Computed values

reaction 3 Ni(CH2CHCH2)Cp(g) + 1/2 [AlCl3]2(g) + 9/10 H2(g) → Ni3Al(s) + 24/5 CpH(g) + 3 HCl(g) / RPBE//rev-vdW-DF2 (remark: this method missed its lab check, putting depositions too far uphill) / reaction energy from total electronic energies 0.98 eV / ΔrG at 200 °C, pi = 1 bar for every gas -1.47 eV / ΔrG at 300 °C, pi = 1 bar for every gas -1.94 eV / ΔrG at 400 °C, pi = 1 bar for every gas -2.40 eV
cyclopentadiene/Mo(110) adsorption system / detailed balance with unit sticking on RPBE//rev-vdW-DF2 (remark: the same calculation in rev-vdW-DF2 missed its lab check on binding energies) / common logarithm of the desorption rate coefficient k_des in s⁻¹ at 200 °C 6.1 / common logarithm of the desorption rate coefficient k_des in s⁻¹ at 300 °C 8.1 / common logarithm of the desorption rate coefficient k_des in s⁻¹ at 400 °C 9.6
N_O defect in a-In-Ga-Zn-O with a cation ratio of In:Ga:Zn = 5:1:6, on a threefold-coordinated O site with In neighbors at 2.14, 2.20 and 2.21 Å in the pristine host / r2SCAN (remark: a learned potential made the glass; not checked against measurements, and a related check on crystals missed; the RPA puts such levels lower in energy; one site in one model) / Ec − ε(+/-) 0.06 eV
amorphous In-Ga-Zn oxide (In:Ga:Zn = 1:1:4), O atom (of those within 4 Å) whose 1s level changes most at an O vacancy (charge +2) / HSE06 ΔSCF on r2SCAN geometries (remark: not checked against measurements; a learned potential made the glass; some sites include a lasting rearrangement of the glass) / O 1s XPS BE shift variability between sites (1 SD, n = 16) 0.47 eV
HI adsorbed on Si-terminated MnP-type RhSi(011) (axes b < a < c) / rev-vdW-DF2 (remark: this method missed its lab check; some starts fell apart, so it may be short-lived) / adsorption energy ΔE_ads (exothermic negative) -0.47 eV
cyclo[CH(CH2CH3)CH2CH2CH2CH2] adsorbed on Ru(10-15) / detailed balance with unit sticking on rev-vdW-DF2 (remark: this method missed its lab check on binding energies) / common logarithm of the desorption rate coefficient k_des in s⁻¹ at 200 °C 5.8 / common logarithm of the desorption rate coefficient k_des in s⁻¹ at 300 °C 7.8 / common logarithm of the desorption rate coefficient k_des in s⁻¹ at 400 °C 9.1
aqueous [IrCl5(H2O)]²⁻, octahedral, singlet / ωB97M-V/SMD//B3LYP-D4 with no outer waters / HOMO level -8.151 eV / LUMO eigenvalue (state may have diffuse character) 0.800 eV / ΔE_solv (continuum model) -731.0 kJ mol⁻¹ / μ about the COM 8.31 D
product complex of the gas-phase ligand exchange Pt(CH3)2(cod) + BH3 → PtH(CH3)(cod) + BH2CH3, singlet; cod: 1,5-cyclooctadiene / ωB97M-V//ωB97X-D3(BJ) (remark: not checked against measurements) / enthalpy at 298 K with respect to the infinitely separated reactants -129.3 kJ mol⁻¹
splitting of Al(CH3)3* into Al(CH3)2* + CH3* on the mixed aluminum/scandium-terminated Al3Sc(111) surface / rev-vdW-DF2 (remark: this method missed its lab check) / energy barrier for the surface reaction from the adsorbed initial state 0.21 eV / transition-state energy relative to the gas-phase reactant -0.86 eV
SiGe (F-43m) with Ga replacing 0.926% of the Si atoms (2.2×10²⁰ cm⁻³), chemically ordered alloy, periodic neutral impurities, r2SCAN lattice of the undoped host, spin-orbit coupling neglected / TASK on r2SCAN geometries (remark: not checked against measurements) / energy of the L-point electron valley measured from the conduction-band edge, without doping 0.541 eV / doping shift ΔEL − ΔEc of the CB valley at L relative to the band edge -0.002 eV
amorphous InGaZnO4, O atom (bonded to 3 In; 2.94 Å from the defect) at an O vacancy (charge +2; the missing O was bonded to 2 In, 1 Ga and 1 Zn; nearest metals In at 2.3 Å, In at 2.3 Å, Zn at 2.5 Å, Ga at 2.9 Å and Ga at 3.2 Å) / r2SCAN (remark: not checked against measurements; a learned potential made the glass; without the cell's charged background, about 0.2 eV higher per unit of positive charge; with the core hole its sign may differ) / O 1s binding energy shift in the initial-state approximation, relative to the O mean in the pristine film -0.11 eV / O 1s BE shift (initial state only, same atom, defective minus pristine) 0.31 eV
p-OSG (SiCOH) with 2 CH3 per 3 Si (cell composition Si27C18O45H54), reaction Si-O + H2O → Si-OH + H-O of one molecule with one Si-O bond, at a typical Si–O–Si linkage of 133°, breaking bond 1.63 Å, target Si bonded to 3 O and 1 C, leaving O to 2 Si / r2SCAN+rVV10 (remark: barely checked against measurements; the glass is a bond-switching model; probably about 0.2 eV too low, to judge by coupled cluster on molecules) / E(TS) − E(free molecule) − E(empty glass) 1.39 eV / activation energy Ea from the lowest-energy pre-reaction state at the bond 1.76 eV
the gas-phase reaction AlEt3(SMe2) → AlEt3 + Me2S / PBE0-D3(BJ) (remark: this method missed its lab check) / bond dissociation enthalpy at 298 K 78.8 kJ mol⁻¹ / reaction entropy change at 298 K, 1 bar 168 J/(mol K)
interfacial N in the Mo(110)/Ti-TiN(111) coincidence interface (Ti-terminated TiN), one solute per 0.98 nm² of interface, lattice-matched at 14:13 surface cells with a 0.8° twist, mismatch strain of 0.2% and -2.7% taken up by TiN / PBEsol (remark: the same calculation in r2SCAN missed its lab check; an idealized interface, with no sites tried inside the TiN) / Rice-Wang embrittlement energy per solute atom, signed negative for embrittlers and positive for cohesion enhancers, solute ending up on the TiN fracture surface -0.30 eV
SiFN(CH3)2* → SiN(CH3)2* + F* on the Si-terminated TaSi2(10-12) surface / optB88-vdW//rev-vdW-DF2 (remark: the same calculation in rev-vdW-DF2 missed its lab check) / energy barrier for the surface reaction from the adsorbed initial state 0.95 eV
a shorted capacitor of wurtzite Al0.67Sc0.33N (0001) between Zr-ended ZrB2(0001) electrodes, 8 cation planes thick, ordered alloy with zigzag chains of the rarer cation, AlB2-type ZrB2 strained to fit the film, abrupt single-domain model / self-consistent HSE06 on r2SCAN+rVV10 geometries (remark: the same calculation in HSE06 missed its lab check; carriers spilled into the film in r2SCAN+rVV10, so barriers and fields reflect a pinned band edge, not the interface; a hybrid is unreliable in the metal) / EC − EF at the interface that the polarisation points away from -0.33 eV / electron barrier Φe at the interface with positive bound polarization charge 1.48 eV / hole barrier height for polarization directed away from the interface 4.67 eV / Φp (P pointing toward the interface) 2.86 eV
beta-Si3N4 (space group P63/m), C on Si's site next to a vacancy of N, charge -2, spin 1/2, on the N site with 3 Si at a mean 1.74 Å, about C1 symmetry, nucleus: Si with 4 N at 1.73 to 1.76 Å, 2.9 Å from the atom with the most spin / DD-PBE0 on HSE06 geometries (remark: the isotropic part lacks core polarization) / ²⁹Si isotropic hyperfine coupling constant -22.9 MHz / b(²⁹Si) (A∥ = a + 2b) -2.27 MHz
amorphous HfO2 surface with an OH density of 6.7 nm⁻², reaction O-[C4H12NSi]* + Hf(OtBu)4 → O-Hf(OtBu)3* + [C4H12NSi]OtBu (Hf(OtBu)4 = tetrakis(tert-butoxo)hafnium) at a full inhibitor layer of bis(dimethylamino)dimethylsilane (bound by SiMe2(NMe2)2 + H* → SiC4H12N* + C2H7N; 1.7 per nm²), surface cell area 1.19 nm² / rev-vdW-DF2//r2SCAN+rVV10 (remark: not checked against measurements; one patch of a glass that a learned potential made) / reaction energy from the separated reactants to the adsorbed products 0.19 eV
tetragonal hafnium silicate (HfSiO4) (space group I4_1/amd), boron substitutional on silicon complexed with an oxygen vacancy defect, most favourable atomic arrangement for each defect charge / HSE06 (remark: the supercell may bias an open shell's anisotropy; it may have changed its form; not checked against measurements) / thermodynamic transition level ε(+2/+1) relative to the valence band maximum under +2% biaxial strain in the (001) plane 0.176 eV
the gas-phase oxygen transfer Ir(acac)(CO)2 + N2O → IrO(acac)(CO)2 + N2, acac: acetylacetonate / PBE0-D3(BJ)//ωB97X-D3(BJ) (remark: the same calculation in ωB97M-V missed its lab check on activation energies) / relative enthalpy ΔH of the singlet TS in step 2 of 2 at 298 K (separated reactants as zero) 187.9 kJ mol⁻¹
In-Ga-Zn oxide (amorphous, 2:1:1 metal atomic ratio), In atom (bonded to 6 O; 3.95 Å from the defect) at an O vacancy (charge 0; the missing O was bonded to 2 Ga and 1 Zn; nearest metals Zn at 1.5 Å, Ga at 1.6 Å, Ga at 2.3 Å, Ga at 2.5 Å and Ga at 3.4 Å) / r2SCAN (remark: such values missed their lab check, which had only other elements; a learned potential made the glass) / QCC C_Q for In-115 301 MHz / electric-field-gradient (EFG) asymmetry η 0.47
monoclinic ZrO2 (P21/c) with uncompensated O vacancies on 1.56% of O sites, Zr32O63 supercell in its lowest-energy orientation, clamped to the 0% biaxially strained (111) plane of the polar phase / PBEsol (remark: not checked against measurements; the monoclinic phase is strongly distorted) / mean static k value at fixed strain 26.0 / static permittivity normal to the film at fixed strain, with its long axis at about 55° to the film's normal, its twofold axis at about 55° to the film's normal and the normal within its acute angle 22.9 / average ion-clamped dielectric constant ε∞ 5.51 / lowest principal static dielectric constant at constant strain 17.9 / intermediate principal static κ at fixed strain 24.7 / largest eigenvalue of the static dielectric tensor at fixed strain 35.5
an extra O atom in amorphous Ti35Al15N50, mean over cells, without zero-point energy / RPBE on rescaled r2SCAN geometries (remark: not checked against measurements; the glass itself settled at a saddle, which makes this unsure; leaves out a cell with no converged saddle; for H in metallic glasses such barriers are mostly above the measured ones; a learned potential made the glass) / permeability activation energy EΦ per atom referenced to ³O2(g) -1.37 eV
amorphous indium gallium oxide with an atomic In:Ga ratio of 1:5, O atom (bonded to 3 Ga; 3.63 Å from the defect) at interstitial H (charge +1; as a hydroxyl; nearest metals Ga at 2.5 Å, Ga at 2.5 Å, Ga at 2.7 Å, Ga at 2.8 Å and Ga at 3.1 Å) / HSE06 on r2SCAN geometries (remark: such values missed their lab check; a learned potential made the glass) / nuclear quadrupole coupling constant C_Q of ¹⁷O 6.14 MHz